Simulation summary

With binary-encounter-Bethe (BEB) theory on Hartree-Fock orbitals with an ωB97M-V threshold, we obtain for gaseous Te(NMe2) (name: (dimethylamido)tellurium) (remark: not checked against measurements; its ionization threshold is unsure) an electron-impact ionization rate constant (Maxwellian EEDF, T_e = 2 eV) of 1.1e-15 m³/s, an electron-impact ionization rate constant (Maxwellian EEDF, T_e = 3 eV) of 5.9e-15 m³/s, an electron-impact ionization rate constant (Maxwellian EEDF, T_e = 5 eV) of 2.7e-14 m³/s and an electron-impact ionization rate constant (Maxwellian EEDF, T_e = 10 eV) of 1.1e-13 m³/s. Calculations on one impact of a neutral 25 eV Ar atom on clean (1̄11) surface of monoclinic HfO₂ (incident along the normal, on a line that passes 0.80 Å from O 1.2 Å below the top and 1.59 Å from Hf 1.2 Å below the top, slab at 0 K, at the moment of the greatest force on the projectile) with r²SCAN+rVV10 on r²SCAN geometries (remark: not checked against measurements; one trajectory, not a mean) yield a potential energy relative to the slab at rest and the projectile at infinity of 12.83 eV. With optB88-vdW//PBE0-D3(BJ), we obtain for the gas-phase reaction NHCHCHNH → NHCHCHN + H an enthalpy change for the reaction at 298 K of 374.7 kJ mol⁻¹. With r²SCAN+rVV10 on rescaled rev-vdW-DF2 geometries, we obtain for Sb in place of one Ti atom 1.3 Å below the Al-terminated γ-TiAl(110) surface (indices of the four-atom cell) (remark: the same calculation in rev-vdW-DF2 missed its lab check on pure metals; the slab may have a lower magnetic state) an E_form(Sb_Ti) with respect to SbH₃(g) − 3/2 H₂(g) and solid Ti of -1.30 eV and a segregation energy relative to the equivalent site 4.2 Å below the surface (negative if this site is favored) of -0.96 eV. Calculations on the reaction O-H* + Ru(EtCp)2 → O-Ru(EtCp)* + EtCpH (Ru(EtCp)2 = bis(ethylcyclopentadienyl)ruthenium) at a full inhibitor layer of (dimethylamino)trimethylsilane (bound by SiMe3(NMe2) + H* → SiC3H9* + C2H7N; 3.4 per nm²) on amorphous InGaZnO₄ with 6.9×10¹⁴ OH/cm² (cell footprint 1.16 nm², gas pressure set to 10 Pa) with transition-state theory on rev-vdW-DF2//r²SCAN+rVV10 (remark: not checked against measurements; crowded by its periodic images; from a constrained structure, not a true saddle; one patch of a glass that a learned potential made; the final products' energy is unknown; the slab has a lower form; with estimated vibrations) yield a log10 of net reaction events per site per second at 150 °C, disregarding competing reactions of -56.1, a log10 of net reaction events per site per second at 250 °C, disregarding competing reactions of -45.7 and a log10 of net reaction events per site per second at 350 °C, disregarding competing reactions of -38.6. Calculations on Mo on Ga's site in alpha-Ga2O3 [R-3c] (charge +3, no free-carrier scattering, 1e20 defects/cm³, 300 K, relaxation-time approximation) with PBEsol (partly with r²SCAN force constants) + T-matrix and Boltzmann transport (remark: the same calculation in r2SCAN missed its lab check on dopants that give free carriers; the defect's scattering is probably a little low; the change in the bonds probably reaches beyond the atoms calculated) yield a frequency below which phonons carry 50% of the heat of 2.3 THz and a mean free path below which phonons carry 50% of the heat of 63 nm. Calculations on an O atom (in Cl2OW; bonded to W, and to Si of the surface) of reacted WOCl4 (split into Cl2OW (on Si) and 2 × Cl (on Si)) on adsorbate-free Si(100) with buckled Si-Si dimers in a p(2×2) arrangement (adsorbed at an areal density of 0.85/nm²) with r²SCAN ΔSCF on r²SCAN+rVV10 geometries (remark: not checked against measurements; other products may be lower) yield an initial-state part of BE(O 1s) − BE(1s of W-bonded O in WOCl₄ gas) of -0.48 eV. Calculations on a defect pair of a H interstitial defect and La substituting for Zr (Hᵢ–La_Zr) in monoclinic O₂Zr [P2₁/c] (charge -2, C1 symmetry, local vibrational mode: the 3rd highest of 3) with DFT-r2SCAN yield a harmonic vibrational frequency of 950 cm⁻¹, a vibrational wavenumber in the harmonic approximation using a cell with 72 sites and a single k point of 941 cm⁻¹ and an ω_harm (¹⁶O→¹⁸O, one O at 2.32 Å from defect H) of 947 cm⁻¹.